HSE06+D3(BJ) gives C10H6Cl2AuI4N2 (P-1) ((001) plane strained biaxially by -3%, remaining dimensions unchanged) an electronic density of states near the Fermi level (within about 0.4 eV) of 0.112 states/eV per atom, an E_strained − E_unstrained of 3.614 meV per atom and an average in-plane normal stress (+ tensile, − compressive) of -1.215 GPa.

PET-OMAD-S+D3(BJ) (machine-learned potential) predicts that C16H4I4N4 (P-1) has a modulus of rigidity (Hill average) of 10.81 GPa, a Young's modulus E in the Hill approximation of 27.70 GPa and a ν_VRH of 0.281.

vdW-DF-cx gives FePSe (P21/c) (-1.5% strain applied along the [001] axis) a calculated energy band gap of 0.36 eV.

DFT (PBEsol) predicts that FeRh2S4 (P-1) (+1% uniaxial strain along [001]) has a unit-cell parameter a of 3.419 Å, a length of lattice vector b of 5.980 Å, a c-axis lattice parameter of 6.058 Å, a mass density of 6.287 g/cc, a nearest-neighbor distance averaged over all atoms of 2.292 Å and a d_min(S–first shell) of 2.286 Å.

DFT (PBEsol) predicts that Ge3PbC4 (Pm) has an electronic density of states near the Fermi level (within about 0.2 eV) of 0.260 states/eV per atom.

DFT-LDA predicts that AgTeO3 (P21/m) has a calculated smallest direct gap of 1.033 eV.

DFT (PBEsol) predicts that Ga3PtCd3Ge2 (P-62m) (cell parameters taken from Mg3PtGa3Ge2) (remark: doubtful) has an electronic density of states near the Fermi level (within about 0.2 eV) of 0.380 states/eV per atom.

r2SCAN+SOC predicts that Rh2YB2C (I4/mmm) (P = 10 GPa) has an electronic density of states near the Fermi level (within about 0.2 eV) of 0.310 states/eV per atom.

PBEsol+DMFT gives TiTa2HfO8 (P2/m) (P = 7.5 GPa) a maximum long-time d-shell magnetic moment in the paramagnetic phase of 0.837 Bohr magnetons, a largest unscreened (instantaneous) d-shell local moment of 1.341 Bohr magnetons and a quasiparticle mass renormalization of 2.428.

SevenNet-0 (machine-learned potential) predicts that Hf2La2O5Se2 (I4/mmm) has a lowest Γ-point phonon frequency excluding acoustic modes (imaginary reported as negative) of 36.39 cm⁻¹.

vdW-DF-cx predicts that Ti2CSn MAX phase has a mean atomic volume of 14.7 Å³/atom.

r2SCAN meta-GGA gives Hf2CS MAX phase (P63/mmc) (-3% biaxial strain in the (0001) plane, other dimensions held) an electronic density of states near the Fermi level (within about 0.2 eV) of 0.157 states/eV per atom, an E_strained − E_unstrained of 38.99 meV per atom and an average in-plane normal stress (+ tensile, − compressive) of -15.07 GPa.

HSE06 hybrid DFT gives KNaSr2Cl6 (R3) a calculated smallest direct gap of 6.668 eV.

r2SCAN meta-GGA gives MgSr2H6 (P-3m1) a calculated energy band gap of 3.31 eV.

r2SCAN+D3(BJ)-ATM predicts that Cs2Li4UO6 (P-3m1) has a mean atomic volume of 14.5 Å³/atom.

r2SCAN meta-GGA gives BiScPb2O6 (R-3) an average electron effective mass of 0.55 m₀.